vdW-DF-cx predicts that TiWCo5Pt (Pmm2) has a volume of 11.8 Å³ per atom.
r²SCAN predicts that brownmillerite Sr2In2O5 (Ima2) (-1.6% biaxial strain in the (100) plane) has a calculated band gap of 1.37 eV.
PET-MAD-S 1.6 (machine-learned potential) predicts that MoWCoNi2Si4 (C2) (at 4 GPa) has a volume of 13.7 Å³ per atom.
TM predicts that tin ditelluride (R-3m) has a density of states within about 0.2 eV of the Fermi level of 0.591 states/eV per atom and a mean Fermi velocity of 4.861 10⁵ m/s.
PET-OMAD-S (machine-learned potential) gives B3Al4As6Bi (Imm2) a bulk modulus of 81 GPa.
r²SCAN predicts that ordered Mg0.5Cd0.5S (P-4m2) has an elastic constant C33 of 71.71 GPa, an elastic constant C44 of 28.26 GPa, a Poisson's ratio (Hill average) of 0.357, a longitudinal speed of sound in a polycrystal of 4.950 km/s, a transverse speed of sound in a polycrystal of 2.333 km/s and an elastic Debye temperature of 271.0 K.
r²SCAN predicts that Fe2Rh8Zn2SnPb3 (I4/mmm) (-1.6% uniaxial strain along [001]) has a net moment of 0.53 μB per atom.
MACE-MPA-0 (machine-learned potential) predicts that La2Si2O7 (C2/m) (remark: without LO-TO splitting) has a top optical phonon of 991 cm⁻¹.
HSE06 predicts that PbZn3S2Se2 (Pmm2) has an energy of formation of -0.72 eV per atom.
GGA-PBEsol predicts that CaAgBi (P-6m2) (on the lattice of CaAgSb) has a density of states within about 0.2 eV of the Fermi level of 0.343 states/eV per atom.
GGA-PBEsol gives CsTlVF2Br4 (I-4m2) (remark: doubtful) a hole mass (harmonic mean over directions) of 3.902 m_e.
BEEF-vdW predicts that NbCoCu4 (F-43m) has a calculated band gap of 0.00 eV.
r²SCAN predicts that InVF6 (Fm-3m) has a volume of 16.1 Å³ per atom.
When V3Pt (A15, Pm-3n) at ambient pressure is measured, the band gap is 0 eV (a metal, no gap). LDA gives Cr3Si-type V3Pt (at 6 GPa) a calculated band gap of 0.00 eV.
GGA-PBEsol gives ordered Si0.5Ge0.4Sn0.1 (Imm2) (at 2 GPa) a volume of 21.8 Å³ per atom.
PBEsol+DMFT predicts that Pd3PtNi6 (Pm) (Pm order with 18% unlike pairs) (remark: doubtful: differences from other cells or methods may come from unequal k-meshes, smearings or other settings) has a largest lasting moment of a d shell in the paramagnet of 0.605 μB and a mass enhancement of the quasiparticles of 2.497.
GGA-PBEsol predicts that Dy6Al2O (Fm-3m) has a volume of 23.4 Å³ per atom.
GGA-PBEsol gives Ti8C2N3 (C2/m) (at 12 GPa) a density of states within about 0.4 eV of the Fermi level of 0.472 states/eV per atom.
LDA gives Ir2NiCuAl2 (P4mm) a density of states within about 0.4 eV of the Fermi level of 0.539 states/eV per atom.
HSE06 gives Ti2Sn (P63/mmc) (-3% uniaxial strain along [11-20]) an energy relative to the unstrained cell of 9.926 meV/atom and a uniaxial stress, positive in tension of -5.725 GPa.
revTPSS gives Y2NiSnO6 (P4/mmm) a net moment of 0.18 μB per atom.
HSE06 predicts that ScRh4In3 (R-3m) (+2.25% shear strain between [1-100] and [0001]) has a calculated band gap of 0.00 eV.
GGA-PBEsol gives CdAl2C (P63/mmc) (on the lattice of GaAl2C) a density of states within about 0.2 eV of the Fermi level of 0.313 states/eV per atom.
LDA predicts that RbAgSiF6 (P312) (remark: doubtful) has a hole mass (harmonic mean over directions) of 7.090 m_e.